Crystal	Theory	Remark	Result
glassy In-Zn-O (cation ratio In:Zn = 87:13)	r2SCAN+rVV10	a learned potential made the glass; this method failed its lab check; its conductivities tend to be low	harmonic (Allen-Feldman) thermal conductivity at 600 K 0.903 W/m-K
glassy Sn₀.₆Ga₀.₃₁W₀.₀₉Ox	r2SCAN+rVV10	a learned potential made the glass; this method failed its lab check; its conductivities tend to be low	harmonic (Allen-Feldman) thermal conductivity at 100 K 0.422 W/m-K; harmonic (Allen-Feldman) thermal conductivity at 150 K 0.569 W/m-K; harmonic (Allen-Feldman) thermal conductivity at 200 K 0.671 W/m-K; harmonic (Allen-Feldman) thermal conductivity at 250 K 0.743 W/m-K; harmonic (Allen-Feldman) thermal conductivity at 400 K 0.859 W/m-K; harmonic (Allen-Feldman) thermal conductivity at 500 K 0.895 W/m-K
amorphous B39H35N26 at 2.630 g/cm³	r2SCAN+rVV10	a learned potential made the glass; the glass is under strong stress; this method failed its lab check; its conductivities tend to be low	harmonic (Allen-Feldman) thermal conductivity at 100 K 0.485 W/m-K; harmonic (Allen-Feldman) thermal conductivity at 150 K 0.879 W/m-K; harmonic (Allen-Feldman) thermal conductivity at 200 K 1.24 W/m-K; harmonic (Allen-Feldman) thermal conductivity at 250 K 1.55 W/m-K; harmonic (Allen-Feldman) thermal conductivity at 400 K 2.19 W/m-K; harmonic (Allen-Feldman) thermal conductivity at 500 K 2.45 W/m-K
glassy Hf-Si-O-N (cation ratio Hf:Si = 62:38, N/(N+O) = 0.37)	r2SCAN+rVV10	a learned potential made the glass; this method failed its lab check; its conductivities tend to be low	harmonic (Allen-Feldman) thermal conductivity at 100 K 0.329 W/m-K; harmonic (Allen-Feldman) thermal conductivity at 150 K 0.451 W/m-K; harmonic (Allen-Feldman) thermal conductivity at 200 K 0.547 W/m-K; harmonic (Allen-Feldman) thermal conductivity at 250 K 0.620 W/m-K; harmonic (Allen-Feldman) thermal conductivity at 400 K 0.751 W/m-K; harmonic (Allen-Feldman) thermal conductivity at 500 K 0.796 W/m-K
amorphous Hf54Zr46 oxynitride with 33% N	r2SCAN+rVV10	a learned potential made the glass; this method failed its lab check; its conductivities tend to be low	harmonic (Allen-Feldman) thermal conductivity at 100 K 0.418 W/m-K; harmonic (Allen-Feldman) thermal conductivity at 150 K 0.579 W/m-K; harmonic (Allen-Feldman) thermal conductivity at 200 K 0.699 W/m-K; harmonic (Allen-Feldman) thermal conductivity at 250 K 0.786 W/m-K; harmonic (Allen-Feldman) thermal conductivity at 400 K 0.926 W/m-K; harmonic (Allen-Feldman) thermal conductivity at 500 K 0.970 W/m-K
amorphous La62Hf38 oxynitride with 10% N	r2SCAN+rVV10	a learned potential made the glass; this method failed its lab check; its conductivities tend to be low	harmonic (Allen-Feldman) thermal conductivity at 100 K 0.421 W/m-K; harmonic (Allen-Feldman) thermal conductivity at 150 K 0.554 W/m-K; harmonic (Allen-Feldman) thermal conductivity at 200 K 0.645 W/m-K; harmonic (Allen-Feldman) thermal conductivity at 250 K 0.706 W/m-K; harmonic (Allen-Feldman) thermal conductivity at 400 K 0.796 W/m-K; harmonic (Allen-Feldman) thermal conductivity at 500 K 0.822 W/m-K
amorphous Hf59Ta41 oxide	r2SCAN+rVV10	a learned potential made the glass; this method failed its lab check; its conductivities tend to be low	harmonic (Allen-Feldman) thermal conductivity at 600 K 0.910 W/m-K
glassy Zn₀.₆₂Ge₀.₃In₀.₀₈Ox	r2SCAN+rVV10	a learned potential made the glass; this method failed its lab check; its conductivities tend to be low	harmonic (Allen-Feldman) thermal conductivity at 100 K 0.424 W/m-K; harmonic (Allen-Feldman) thermal conductivity at 150 K 0.535 W/m-K; harmonic (Allen-Feldman) thermal conductivity at 200 K 0.605 W/m-K; harmonic (Allen-Feldman) thermal conductivity at 250 K 0.651 W/m-K; harmonic (Allen-Feldman) thermal conductivity at 400 K 0.723 W/m-K; harmonic (Allen-Feldman) thermal conductivity at 500 K 0.745 W/m-K
glassy Si-Al-O-N (cation ratio Si:Al = 76:24, N/(N+O) = 0.05)	r2SCAN+rVV10	a learned potential made the glass; this method failed its lab check; its conductivities tend to be low	harmonic (Allen-Feldman) thermal conductivity at 600 K 1.15 W/m-K
glassy Ge–Te–Se (5 at.% Ge, 10 at.% Te and 85 at.% Se)	r2SCAN+rVV10	a learned potential made the glass; this method failed its lab check; its conductivities tend to be low	harmonic (Allen-Feldman) thermal conductivity at 100 K 0.120 W/m-K; harmonic (Allen-Feldman) thermal conductivity at 150 K 0.125 W/m-K; harmonic (Allen-Feldman) thermal conductivity at 200 K 0.127 W/m-K; harmonic (Allen-Feldman) thermal conductivity at 250 K 0.127 W/m-K; harmonic (Allen-Feldman) thermal conductivity at 400 K 0.129 W/m-K; harmonic (Allen-Feldman) thermal conductivity at 500 K 0.129 W/m-K
glassy Ge–Sb–Te (13 at.% Ge, 8 at.% Sb and 79 at.% Te)	r2SCAN+rVV10	a learned potential made the glass; this method failed its lab check; its conductivities tend to be low	harmonic (Allen-Feldman) thermal conductivity at 100 K 0.130 W/m-K; harmonic (Allen-Feldman) thermal conductivity at 150 K 0.134 W/m-K; harmonic (Allen-Feldman) thermal conductivity at 200 K 0.135 W/m-K; harmonic (Allen-Feldman) thermal conductivity at 250 K 0.136 W/m-K; harmonic (Allen-Feldman) thermal conductivity at 400 K 0.137 W/m-K; harmonic (Allen-Feldman) thermal conductivity at 500 K 0.137 W/m-K
glassy Si-Zr-Al-O-N (cation ratio Si:Zr:Al = 66:22:12, N/(N+O) = 0.66)	r2SCAN+rVV10	a learned potential made the glass; this method failed its lab check; its conductivities tend to be low	harmonic (Allen-Feldman) thermal conductivity at 100 K 0.406 W/m-K; harmonic (Allen-Feldman) thermal conductivity at 150 K 0.622 W/m-K; harmonic (Allen-Feldman) thermal conductivity at 200 K 0.787 W/m-K; harmonic (Allen-Feldman) thermal conductivity at 250 K 0.911 W/m-K; harmonic (Allen-Feldman) thermal conductivity at 400 K 1.13 W/m-K; harmonic (Allen-Feldman) thermal conductivity at 500 K 1.21 W/m-K